Computed values

| crystal | space group | case | method | remark | magnetic moment [Bohr magnetons per atom] | lab value |
|---|---|---|---|---|---|---|
| lithium erbium oxide (LiErO₂) | I4₁/amd | (001) slab, 5.2 Å film | DFT-HSE06 | - | 0.8 | - |
| awaruite (Ni₃Fe) | - | - | DFT-PBEsol | - | 1.2 | saturation moment per atom = 1.2 μB (Cu3Au type, ordered, approximate) |
| Fe2Co5 | C2/m | (100) surface, 11.8 Å film | DFT (LDA) | - | 1.9 | - |
| hafnium vanadium selenide (HfVSe₄) | P2/m | nanosheet, 2 layers | PBE+D3(BJ) | - | 0.2 | - |
| manganese zinc sulfide (Mn₂ZnS₃) | Immm | (001) slab, 21.4 Å film | DFT (LDA) | not the ground state | 1.5 | - |
| Fe-Co-Ni compound Fe₃CoNi₂ | C2/m | (010) slab, 7.2 Å film | DFT-r2SCAN | - | 2.0 | - |
| FeCu4Al5 | C2/m | (010) surface, 6.0 Å film | DFT-PBEsol | - | 0.2 | - |
| β-manganese(II) pyrovanadate(010) slab | - | 8.5 Å film | DFT-r2SCAN | - | 0.9 | - |
| Cr2AsSb | P-6m2 | (11-20) surface, 5.7 Å film | BLYP | - | 1.5 | - |
| vanadium(IV) oxide (VO₂) | - | slab model of the (001) surface, about 7 Å thick, with Nb for the outermost V | revPBE | - | 0.2 | - |
| Fe3Co2Ni | Cmmm | (100) surface, 3.9 Å film | DFT-PBE | - | 2.1 | - |
| Co-Cu-Al compound CoCuAl | F4̄3m | (110) slab, 7.7 Å film | DFT-PBEsol | - | 0.5 | - |
| CrGe₂Se₂S | Immm | - | SCAN | - | 0.7 | - |
| α-titanous chloride | - | - | optB86b-vdW | - | 0.3 | - |
| B20 manganese silicide(001) slab | - | 9.1 Å film | DFT (LDA) | - | 0.8 | - |
| beta-cobalt metal(001) slab | - | 5.2 Å film | WC | - | 1.8 | - |
| Pt-Co-Ni compound Pt₂Co₃Ni₃ | C2/m | - | DFT-PBEsol | doubtful | 1.0 | - |
| palladium (Pd) | - | slab model of the (101̄0) surface, about 9 Å thick, with Co for the outermost Pd | DFT-PBEsol | - | 1.1 | - |
| Nb2WVO8 | P2/m | - | DFT-r2SCAN | - | 0.2 | - |
| Pd-Ni compound Pd₂Ni₃ | C2/m | (001) slab, 10.9 Å film | DFT-r2SCAN | - | 0.6 | - |
| MnFeCoNi | Pmm2 | - | DFT-PBEsol | - | 0.9 | MnFeCoNi (fcc, Fm-3m): saturation moment per atom = 0.19 μB (as-cast, not at 0 K) |
| Mg-Hf-Re-Fe compound MgHfRe₂Fe₂ | Pm | - | rev-vdW-DF2 | - | 0.2 | - |
| Ni-Mn-Ga compound Ni₂MnGa | I4/mmm | - | DFT-PBE | - | 1.0 | Ni2MnGa (Fm-3m): saturation moment per atom = 1.05 μB |
| bcc elemental iron(111) slab | - | 11.3 Å film | DFT-PBEsol | - | 2.3 | - |
| Mn-Fe-Ni compound MnFeNi₂ | Pmmm | - | DFT-PBEsol | not the ground state | 1.2 | - |
| titanium ruthenium oxide (TiRuO₄) | Cmmm | (010) slab, 6.7 Å film | DFT (LDA) | - | 0.1 | - |
| Cr-Fe compound CrFe₂ | - | slab model of the (101̄0) surface, about 10 Å thick ({211} on the underlying cubic axes), with Mn for the outermost Fe | DFT-PBE | doubtful | 1.3 | - |
| MnNiTe2 | P-3m1 | (10-10) surface, 10.5 Å film | WC | - | 0.9 | - |
| manganese nickel germanide (MnNi₂Ge₂) | Cmcm | (001) slab, 14.9 Å film | DFT-PBEsol | - | 0.7 | - |
| Fe-Co-Pd compound Fe₁₄CoPd | Pm3̄m | - | DFT-PBE | - | 2.3 | - |
| MnFePtCo | P4mm | (110) surface, 8.2 Å film | DFT-r2SCAN | - | 2.3 | - |
| titanium vanadium oxide (TiVO₄) | I4̄m2 | (100) slab, 3.8 Å film | DFT-PBEsol | - | 0.1 | - |